Calculated properties

hexagonal intermetallic TbNb<sub>6</sub>Sn<sub>6</sub> (P6/mmm) | r²SCAN | states at the Fermi level per eV per atom of its element (Tb 5d): 0.11 | states at the Fermi level per eV per atom of its element (Nb 4d): 0.27 | states at the Fermi level per eV per atom of its element (Sn 5s): 0.009 | states at the Fermi level per eV per atom of its element (Sn 5p): 0.063
AuTaS2 (P63/mmc) | r²SCAN | states at the Fermi level per eV per atom of its element (Au 5d): 0.014 | states at the Fermi level per eV per atom of its element (Ta 5d): 0.23 | states at the Fermi level per eV per atom of its element (S 3p): 0.026